First-principles data

r²SCAN run on LiScF4 (space group I41/a) finished: rms displacement along one axis at 0 K (Li) = 0.082 Å, rms displacement along one axis at 0 K (Sc) = 0.042 Å, rms displacement along one axis at 0 K (F) = 0.061 Å
r²SCAN run on BaTm₂ZnO₅ (space group Pnma) finished: rms displacement along one axis at 0 K (Ba) = 0.036 Å, rms displacement along one axis at 0 K (Tm) = 0.029 Å, rms displacement along one axis at 0 K (Zn) = 0.039 Å, rms displacement along one axis at 0 K (O) = 0.057 Å
r²SCAN run on CaMgSnO₄ (space group Imma) finished: rms displacement along one axis at 0 K (Ca) = 0.046 Å, rms displacement along one axis at 0 K (Mg) = 0.052 Å, rms displacement along one axis at 0 K (Sn) = 0.031 Å, rms displacement along one axis at 0 K (O) = 0.055 Å
r²SCAN run on CsSc₅S₈ (space group C2/m) finished: rms displacement along one axis at 0 K (Cs) = 0.052 Å, rms displacement along one axis at 0 K (Sc) = 0.047 Å, rms displacement along one axis at 0 K (S) = 0.051 Å